Na6OTe2 (space group P-3m1), (10-10) surface, 17.6 Å film / DFT (r2SCAN) / specific surface energy: 0.42 J m⁻²
Mg3Y3Ir2Au (space group No. 189), (10-10)-oriented surface, 6.4 Å slab / DFT (PBEsol) / specific surface energy: 1.35 J m⁻²